Simulation summary

Mg1 Pb2 S1 Se2(010) slab [No. 44], film 11.8 angstroms in thickness
functional: WC
electron affinity (EA): 3.4 eV

TaCu2Al [P4mm], (110) surface, 4.0 Å film
functional: HSE
N(E) within ~0.2 eV of EF: 0.516 states/eV per atom

Cu5 Ge1 [No. 12], neutral Cu vacancy (site 1 of 3), 36-atom supercell
functional: r²SCAN
average displacement of first-nearest-neighbor atoms away from the defect site: -0.030 Å
maximum host-atom displacement: 0.079 Å

C3 Hf1 Zr2(10-10) slab [No. 164], film 8.5 angstroms in thickness
functional: r²SCAN
N(E) within ~0.2 eV of EF: 0.533 states/eV per atom

F2 O6 P2 Ti1 [No. 147]
functional: rVV10
frequency of the lowest Γ-point optical mode (negative values denote imaginary frequencies): 77.07 cm^-1

Bi1 Br6 Rh1 [No. 5]
functional: HISS
computed band gap: 2.9 eV

ZrGaSe [P4/nmm], neutral Ga-on-Zr antisite, 24-atom cell, from the pure elements
functional: r²SCAN+SOC
remark: doubtful: it includes the strain energy of another functional's geometry
ΔEf: 3.5 eV

Ge1 S1 Se7 Sn3 [No. 8], P incorporated on the Se sublattice (site 6 of 7), site fraction 1/21
functional: r²SCAN+D3(BJ)-ATM
energy of substitution: 2.0 eV

Hf3Zr3Zn2O2 [Cm]
functional: r²SCAN
N(E) within ~0.4 eV of EF: 0.588 states/eV per atom
Hill shear modulus: 88.04 GPa
Hill-averaged Young's modulus: 221.3 GPa
ΔE_mix vs. Cmcm Zr3ZnO and Cmcm Hf3ZnO: 0.473 meV/atom
Hill-averaged Poisson ratio: 0.257
isotropic aggregate VP: 5.253 km/s

Ir7Zn [Fm-3m], neutral Ir vacancy (next to 12 Ir), 32-atom cell
functional: r²SCAN
average displacement of first-nearest-neighbor atoms away from the defect site: -0.007 Å
maximum host-atom displacement: 0.007 Å

SrPb2Te3 [P-3m1], (11-20) surface, 11.5 Å film
functional: MACE-MPA-0 (machine-learned potential)
surface energy γ: 0.4 J/m²

boron monoselenide (BSe) [No. 164], 2D sheet, 1 monolayer
functional: r²SCAN+D4
reciprocal of the direction-averaged inverse hole effective mass: 4.711 m₀

K2YSbTe4 [P2/m], neutral Y-on-Sb antisite, 32-atom cell
functional: r²SCAN
average displacement of first-nearest-neighbor atoms away from the defect site: 0.012 Å
maximum host-atom displacement: 0.027 Å

As1 Bi1 Se3 [No. 160], 2D sheet, 1 monolayer
functional: r²SCAN+rVV10
E_vac − E_VBM: 5.9 eV

Ca1 Nb1 O8 V1 Zr1 [No. 119]
functional: r²SCAN
effective mass of electrons: 0.94 m₀

brownmillerite-type dicalcium aluminate, Zr incorporated on the Al sublattice (4-fold site), site fraction 1/8
functional: BEEF-vdW
total magnetic moment per cell: 0.999 Bohr magnetons
largest single-site spin moment (m_max): 0.362 Bohr magnetons

L12 AgCu3 [Pm-3m]
functional: r²SCAN
cell parameter a: 3.731 Å
crystal density: 9.546 g/cm³
average nearest-neighbor distance: 2.638 Å
minimum atomic pair distance r_min: 2.638 Å

Cu1 La1 Pd1 Sb2 [No. 129], neutral interstitial B atom, relative to the pure elements, supercell of 40 atoms
functional: PET-MAD-S 1.6 (machine-learned potential)
ΔEf: 2.1 eV

Ag1 Cu2 [No. 164]
functional: rev-vdW-DF2
N(E) within ~0.2 eV of EF: 0.292 states/eV per atom
Fermi-surface average of vF: 11.23 10⁵ m/s

Pd5 Pt4 Zn4(110) slab [No. 87], film 13.7 angstroms in thickness
functional: GGA-PBEsol
surface energy γ: 2.0 J/m²

Cu1 Ge2 La2 Pd1 [No. 187]
functional: optB88-vdW
N(E) within ~0.4 eV of EF: 0.632 states/eV per atom

Ag4 Zn3(100) slab [No. 139], film 4.6 angstroms in thickness
functional: GGA-PBEsol
E_vac − EF: 4.2 eV

Ba1 Ir1 O4 Sr1 [No. 63]
functional: SevenNet-l3i5 (machine-learned potential)
mean atomic volume: 15 Å3/atom

Al5 Co4 Cu1 [No. 123]
functional: HSE
remark: doubtful: it includes the strain energy of another functional's geometry
formation energy per atom: -0.4 eV atom⁻¹

Au2 Cu1(001) slab [No. 139], film 17.2 angstroms in thickness
functional: HSE
remark: doubtful: the k-mesh, or the interpolation on it, may be too coarse
E_vac − EF: 4.9 eV

zinc-blende GaP [F-43m], W substituting for Ga, 1 in 16
functional: TASK
total magnetic moment per cell: 1 Bohr magnetons
largest single-site spin moment (m_max): 0.718 Bohr magnetons

Cu1 In2 Mn1 S4 [No. 121], neutral In vacancy, 32-atom supercell
functional: GGA-PBEsol
N(E) within ~0.4 eV of EF: 0.224 states/eV per atom
spin polarization around the Fermi energy: -67.04 %
total magnetic moment per cell: 19.25 Bohr magnetons
largest single-site spin moment (m_max): 3.987 Bohr magnetons

Cu2GaAl3 [P-4m2], Au substituting for Cu, 1 in 8
functional: r²SCAN
cell parameter a: 4.075 Å
cell length c: 5.774 Å
⟨dNN⟩ (dopant site, 8-fold coordination): 2.590 Å
lattice volume change on a per-atom basis: 2.100 %

Ge2 Li4 N6 Sr3 [No. 12], neutral N vacancy (4-fold site), relative to the pure elements, supercell of 45 atoms
functional: PET-OMat-S (machine-learned potential)
ΔEf: 1.9 eV

Ba5 S1 Se4 [No. 71], P incorporated on the Se sublattice (site 2 of 2), site fraction 1/20
functional: GGA-PBEsol
total magnetic moment per cell: 1 Bohr magnetons
largest single-site spin moment (m_max): 0.626 Bohr magnetons

TaCoNiSi3 [R3m], (11-20) surface, 5.8 Å film
functional: r²SCAN
N(E) within ~0.2 eV of EF: 0.377 states/eV per atom

Ga2 Ni3 Sc1(10-10) slab [No. 194], film 10.5 angstroms in thickness
functional: GGA-PBEsol
computed band gap: 0.0 eV